| formula | space group | system | functional | ΔH_f [eV per atom] |
|---|---|---|---|---|
| Ta3Te2 | I4/mmm | - | vdW-DF3-opt2 | -0.23 |
| P1 S4 Sc1 | P-1 | - | r2SCAN+rVV10 | -1.09 |
| O40 Sn3 Ti16 W1 | P1 | - | r2SCAN | -3.01 |
| Be1 Cu2 Ge1 Te4 | I-4 | - | HSE06 | -0.28 |
| Ca1 O4 Pd2 | I4_1/a | - | r2SCAN | -1.31 |
| HeSc18Si54 | Pm | no spin | r2SCAN | -0.29 |
| Cu8Au | I4/mmm | - | r2SCAN | -0.01 |
| Pr1 Th1 | R-3m | - | r2SCAN+D4 | 0.02 |
| Pd5 Sc6 Tc1 | Cmmm | - | r2SCAN | -0.82 |
| Be1 Pt2 Ta1 | P4/mmm | - | r2SCAN | -0.76 |
| Au1 Cu1 Na1 | Imma | - | r2SCAN+rVV10 | -0.17 |
| spinel MgSc2Se4 | Fd-3m | - | r2SCAN | -1.83 |